| Compound | Symmetry | Theory | Compression modulus [GPa] |
|---|---|---|---|
| ordered Si₀.₅Ge₀.₅ | No. 194 | optB88-vdW | 60 |